Formula & Case & Functional & Remark & Result \\
\hline
single F atom inserted into amorphous Hf$_{41}$Si$_{11}$N$_{48}$ & averaged over cells & DFT (r2SCAN) & not checked against measurements; a most stable site has a host atom moved to another place, and a lower one may have been missed; a learned potential made the glass & zero-point correction to the solution energy at the most stable site (from F2 gas) 0.02 eV; zero-point correction to the activation energy of diffusion 0.00 eV \\
single Cl atom inserted into amorphous W$_{64}$B$_{20}$N$_{16}$ & averaged over cells & DFT (r2SCAN) & not checked against measurements; a most stable site has a host atom moved to another place, and a lower one may have been missed; a learned potential made the glass & zero-point correction to the solution energy at the most stable site (from Cl2 gas) 0.03 eV \\
an extra N atom in amorphous Ti35Si22N43 & mean over cells & DFT (r2SCAN) & not checked against measurements; a most stable site has a host atom moved to another place, and a lower one may have been missed; a learned potential made the glass & zero-point correction to the solution energy at the most stable site (from N2 gas) 0.04 eV \\
single O atom inserted into amorphous Ti$_{42}$C$_{17}$N$_{41}$ & averaged over cells & DFT (r2SCAN) & not checked against measurements; a most stable site has a host atom moved to another place, and a lower one may have been missed; a cell of the glass isn't fully settled; a learned potential made the glass & zero-point correction to the solution energy at the most stable site (from triplet O2 gas) 0.03 eV \\